{"formula": "triclinic Tb2Ge2O7", "sg": "P1, No. 1", "xc": "r2SCAN+rVV10", "modulus of rigidity (G) [GPa]": 46, "E [GPa]": 123}
{"formula": "tetragonal ZrCaLi2F8", "sg": "I-4, No. 82", "xc": "HSEsol", "computed E_gap [eV]": 8.71}
{"formula": "monoclinic Al3LiNa6Ge2O12", "sg": "Pc, No. 7", "case": "(010) surface", "xc": "DFT (r2SCAN)", "remark": "perhaps lowered by a distortion", "surface energy [J m⁻²]": 0.99}
{"formula": "trigonal Al4Ga2Pd4Rh", "sg": "P-3m1, No. 164", "xc": "DFT (r2SCAN)", "net spin moment [Bohr magnetons per atom]": 0.00}
{"formula": "rhombohedral Ru2Mo2Ti2Sc", "sg": "R-3m, No. 166", "xc": "DFT (r2SCAN)", "modulus of rigidity (G) [GPa]": 100, "E [GPa]": 258}
{"formula": "hexagonal Zn3Cu2Th", "sg": "P6/mmm, No. 191", "xc": "DFT (r2SCAN)", "ρ [g/cm3]": 9.39, "E_compound − E_competing phases [meV per atom]": -18, "cohesive energy of the solid [eV atom⁻¹]": 3.33, "density of states at the Fermi level [per eV per atom]": 0.44}
{"formula": "monoclinic AlCuTeS", "sg": "Cc, No. 9", "xc": "a fit to the RPA's screening (on r2SCAN's bands)", "range-separation parameter of the model dielectric function [Å⁻¹]": 1.23}
{"formula": "orthorhombic ordered Ga0.5Al0.5N", "sg": "Pna21, No. 33", "case": "(120) surface", "xc": "DFT (r2SCAN)", "surface energy [J m⁻²]": 2.13}
{"formula": "tetragonal Au3CuHf8", "sg": "P4/mmm, No. 123", "case": "(001) surface", "xc": "DFT (r2SCAN)", "surface energy [J m⁻²]": 1.59}
{"formula": "Li2BiSbSe4", "sg": "R-3m", "xc": "r2SCAN+rVV10", "modulus of rigidity (G) [GPa]": 27, "E [GPa]": 66}
{"formula": "orthorhombic Zr2HfO6", "sg": "Pbca, No. 61", "case": "(110) surface", "xc": "DFT (r2SCAN)", "surface energy [J m⁻²]": 1.65}
{"formula": "monoclinic HgBe7Po4Te4", "sg": "C2, No. 5", "xc": "DFT (r2SCAN)", "ρ [g/cm3]": 6.61, "E_compound − E_competing phases [meV per atom]": 36, "cohesive energy of the solid [eV atom⁻¹]": 3.05}
{"formula": "Y7Ga16Bi", "sg": "P6/mmm", "xc": "DFT (r2SCAN)", "V/N [Å^3/atom]": 21.1}
{"formula": "cubic YB3F12", "sg": "Fm-3c, No. 226", "xc": "DFT (r2SCAN)", "net spin moment [Bohr magnetons per atom]": 0.00}
{"formula": "trigonal BiGeSbO6", "sg": "P312, No. 149", "case": "(2-1-12) surface", "xc": "DFT (r2SCAN)", "surface energy [J m⁻²]": 1.00}
{"formula": "WPt2", "sg": "Immm", "xc": "DFT-PBEsol", "modulus of rigidity (G) [GPa]": 157, "E [GPa]": 405}